## AuInO2 [R-3m], on the lattice of AgInO2
LDA results
density of states within about 0.2 eV of the Fermi level: 0.159 states/eV per atom
mean Fermi velocity: 2.023 10⁵ m/s